Formula, Symmetry, Case, Method, Surface energy [J/m²]
gamma-Ge3N4, -, (210) face, r2SCAN meta-GGA, 2.18
SbS2, #4, (10-1) face, r2SCAN+rVV10, 0.28
Ba2TiSnO6, Fm-3m, (210) surface, r2SCAN meta-GGA, 1.22
Sr4Pd5As3, #187, (10-14) face, r2SCAN meta-GGA, 0.85
Th4ZnGa3, #44, (112) face, r2SCAN meta-GGA, 1.18
CaRhP, #198, (201) face, r2SCAN meta-GGA, 1.26
BaGa(BO3)F2, #190, (10-12) face, r2SCAN meta-GGA, 0.79
Sr2Au9Zn3, #21, (113) face, r2SCAN+rVV10, 1.04